Simulation summary

C on Si's site with added H near the interface of pseudomorphic Si0.75Ge0.25 on Si(001), 3.4 Å into the Si from interface 1 by TASK (remark: one site in one model; shallow levels aren't counted) → most stable defect charge state with the Fermi energy at the valence-band maximum of Si0.75Ge0.25 0.00 e, equilibrium charge state with EF at the conduction band edge of Si0.75Ge0.25 -1 e